When IrPtSi2(001) (space group P21/m, no. 11) (6.1-Å-thick slab) is calculated with optB86b-vdW, the electronic density of states near the Fermi level (within about 0.2 eV) is 0.386 states/eV per atom.
When body-centered tetragonal indium(001) (9.2-Å-thick slab) is calculated with PBE+rVV10L, the electronic density of states near the Fermi level (within about 0.2 eV) is 0.543 states/eV per atom.
We ran GGA-PBE on MnCo2Ni(110) (space group Pmm2, no. 25) (6.1-Å-thick slab) and found that its electronic density of states near the Fermi level (within about 0.2 eV) is 1.249 states/eV per atom, its electron spin polarization in an energy window around EF is -53.94 % and its largest single-site spin moment (m_max) is 3.507 μB.
When Li2CuAlAs2(11-20) (space group R3m, no. 160) (6.2-Å-thick slab) is calculated with GGA-PBE (remark: doubtful), the electronic density of states near the Fermi level (within about 0.2 eV) is 0.104 states/eV per atom.